AgBP2S6 (C2), sheet, 3 layers; HSE06@PBE; theoretical band gap 2.2 eV
CrF3 (R-3c), (10-10) surface, 4.3 Å film; PBEsol; surface energy 0.6 J/m^2
rhombohedral AlGaMnSe$_4$ (R3m, No. 160), two-dimensional structure, 2 layers; PBE+D3(BJ); theoretical band gap 0.0 eV
tetragonal ordered W$_{0.5}$Mo$_{0.5}$Si$_2$ (P4/mmm, No. 123), (101)-oriented surface, 8.9 Å film; PBEsol; mean nearest-neighbour (NN) spacing 2.541 Å; slab thickness between the outermost nuclei 7.640 Å; minimum distance between any two atoms 2.513 Å
trigonal Pb$_3$S$_2$Se (P$\bar{3}$m1, No. 164); PBE (remark: doubtful); directionally averaged hole effective mass (harmonic mean) 0.131 mₑ
monoclinic HfN$_4$Si$_2$ (P2$_1$/m, No. 11); PBEsol; E$_f$ -1.3 eV/atom
monoclinic Al$_4$As$_3$GaSb$_2$ (Cm, No. 8); PBE; theoretical largest energy gap near the Fermi level 0.342 eV; theoretical highest occupied to lowest unoccupied eigenvalue gap 0.342 eV
K2O (P-3), (0001) surface, 4.5 Å film; PBE+D3(BJ); VBM depth below vacuum 1.6 eV
GaAlAsSb (P3m1); PET-OMat-S+D3(BJ) (machine-learned potential); VRH shear modulus G 31.51 GPa; VRH Young's modulus 80.20 GPa; elastic constant C$_{11}$ 103.0 GPa; elastic constant C$_{12}$ 41.78 GPa; elastic constant C$_{13}$ 28.48 GPa; elastic constant C$_{33}$ 125.6 GPa
trigonal ordered SnS$_{1.5}$Se$_{0.5}$ (P3m1, No. 156), P replacing Se (site 2 of 2), 16.7% P; r2SCANh (remark: doubtful); theoretical largest energy gap near the Fermi level 0.857 eV; total spin moment per cell 0.000 μ_B; maximum site-projected spin moment 0.000 μ_B
monoclinic In$_6$SSe$_3$Te$_2$ (Cm, No. 8), two-dimensional structure, 2 layers; PBE+D3(BJ); CBM depth below vacuum 4.4 eV
tetragonal BaMn$_2$P$_2$ (I4/mmm, No. 139), As replacing P, 1 in 10; HSE06; total spin moment per cell 24.14 μ_B; maximum site-projected spin moment 2.877 μ_B